First-principles data

Task: estimate the PBEsol result for Li2HgSnTeSe3 (Cm).
Answer: formation energy from the elements -0.61 eV atom⁻¹

Task: estimate the r2SCAN result for TaNiGe (Pnma).
Answer: formation energy from the elements -0.45 eV atom⁻¹

Task: estimate the HSE06 result for BaSrCu2P2 (P-3m1).
Answer: formation energy from the elements -0.90 eV atom⁻¹

Q: What does TPSS give for Li2PbSnS2Se2 (C2)?
A: The formation energy from the elements is -0.84 eV atom⁻¹.

Task: estimate the r2SCAN result for Pb2Ge3 (C2/m).
Answer: formation energy from the elements 0.18 eV atom⁻¹

Task: estimate the PET-OMat-S (machine-learned potential) result for TiMoPtNi (Pmmm).
Answer: formation energy from the elements -0.42 eV atom⁻¹

Q: What does r²SCAN+rVV10 give for VIr3 (P6_3/mmc) (remark: doubtful: it includes the strain energy of another functional's geometry)?
A: The formation energy from the elements is -0.55 eV atom⁻¹.

Q: What does HSE06 give for LiNbS3 (Amm2) (remark: doubtful: it includes the strain energy of another functional's geometry)?
A: The formation energy from the elements is -0.88 eV atom⁻¹.

Task: estimate the MACE-MPA-0 (machine-learned potential) result for PbZn4S4Te (R3m).
Answer: formation energy from the elements -0.59 eV atom⁻¹

Q: What does PBEsol give for SrCaRh2Zn (Imm2)?
A: The formation energy from the elements is -0.35 eV atom⁻¹.

Q: What does MS2 give for HfCo2In (Fm-3m)?
A: The formation energy from the elements is -0.42 eV atom⁻¹.

Q: What does HSE06 give for Ba2RuRhSn2 (P-4m2)?
A: The formation energy from the elements is -0.56 eV atom⁻¹.

Q: What does HSE06 give for ordered Zr0.75Hf0.25N (Pmm2) (remark: doubtful: it includes the strain energy of another functional's geometry)?
A: The formation energy from the elements is -1.80 eV atom⁻¹.

Task: estimate the PBEsol result for V2Nb2MoWP6 (R3).
Answer: formation energy from the elements -0.88 eV atom⁻¹

Q: What does SevenNet-0+D3(BJ) (machine-learned potential) give for LiScSn2O6 (R3)?
A: The formation energy from the elements is -2.29 eV atom⁻¹.

Q: What does HSE06 give for B7NP6 (I-4m2)?
A: The formation energy from the elements is -0.38 eV atom⁻¹.

Task: estimate the r²SCAN+rVV10 result for ordered Mg0.5Hg0.5GeAs1.5P0.5 (P1) (remark: doubtful: it includes the strain energy of another functional's geometry).
Answer: formation energy from the elements -0.17 eV atom⁻¹

Q: What does PET-MAD-S 1.6 (machine-learned potential) give for Ba2SrIn2As4 (C2/m)?
A: The formation energy from the elements is -1.07 eV atom⁻¹.

Q: What does TM give for HfZrBi (I4/mmm)?
A: The formation energy from the elements is -0.26 eV atom⁻¹.

Q: What does HSE06 give for ordered MgPb2Se2.5Te0.5 (P3m1)?
A: The formation energy from the elements is -0.69 eV atom⁻¹.

Q: What does optB88-vdW give for ScSbS2F2 (Pmn2_1)?
A: The formation energy from the elements is -2.32 eV atom⁻¹.

Task: estimate the r2SCAN result for Rb2PdF2Br2 (Pmm2).
Answer: formation energy from the elements -1.90 eV atom⁻¹

Task: estimate the r²SCAN+D3(BJ) result for ordered Hf0.5Ti0.5S2 (P2/m).
Answer: formation energy from the elements -1.72 eV atom⁻¹

Q: What does PET-OMAD-S+D3(BJ) (machine-learned potential) give for Sc2Se2Te (Immm)?
A: The formation energy from the elements is -1.52 eV atom⁻¹.